Simulation summary

Crystal, Space group, Case, Theory, Defect formation energy [eV]
SrY₃Zn₄, P4/mmm, "neutral Hᵢ center, 32-atom supercell, elemental reference states", PET-OMAD-S (machine-learned potential), -0.47